Calculated properties

With DFT (LDA), we obtain for an antiparallel bilayer of GaSe-type AlTe on InSe midway between AbbA BaaB and AbbA CbbC stacking (site order bottom to top, uppercase = anion, coherently strained layers) (remark: not checked against measurements) an energy relative to AbbA BaaB stacking of 17.66 meV per unit cell, a vertical distance between the nearest atomic planes of adjacent layers of 3.254 angstrom and an electrostatic potential difference (vacuum above minus vacuum below) of 165.0 mV.
With HSE06-D3(BJ) on r²SCAN+rVV10 geometries, we obtain for an antiparallel bilayer of GaS in AbbA CbbC stacking (sites lettered from the bottom, anions in capitals) (remark: not checked against measurements; sensitive to the layer spacing, which this method didn't relax) an energy relative to AbbA BaaB stacking of 0.15 meV per unit cell.
Calculations on a bilayer of GaSe-type In2SSe (Se-In-In-S from the bottom) on InSe midway between AbbA BaaB and AbbA CbbC stacking (site order bottom to top, uppercase = anion, coherently strained layers) with optB86b-vdW (remark: not checked against measurements; sensitive to the choice of valence shells) yield an energy relative to AbbA BaaB stacking of 15.75 meV per unit cell and a vertical distance between the nearest atomic planes of adjacent layers of 3.166 angstrom.
With rev-vdW-DF2, we obtain for an antiparallel bilayer of GaSe in AbbA AccA stacking (atomic planes listed from the bottom, A/B/C for anions and a/b/c for cations) (remark: not checked against measurements; sensitive to the choice of valence shells) an energy relative to AbbA BaaB stacking of 65.19 meV per unit cell and a vertical distance between the nearest atomic planes of adjacent layers of 3.871 angstrom.